hydroxyl-covered (0001) face of alpha-Al$_2$O$_3$ bearing 15.3 bridged OH groups per square nanometre, Cl atom (bonded to Al; accepting 2 H bonds from O) of intact adsorbed AlCl, 0.73 nm⁻² coverage by r2SCAN+rVV10 (remark: partly dissociated, with a bond stretched by over 18%) -> Cl–Al bond length 2.54 angstrom, closest H···acceptor contact distance in hydrogen bonds received from O–H groups 1.99 angstrom, height h above the top non-H atom of the adsorbate-free slab 2.5 angstrom